First-principles data

cubic BaZrO3 [Pm-3m], +1.5% biaxial strain in the (001) plane; GGA-PBE; m_e*: 0.51 m_0
monoclinic ordered W₀.₅Mo₀.₅S₂ [Pm]; r²SCAN (remark: doubtful); m_e*: 0.61 m_0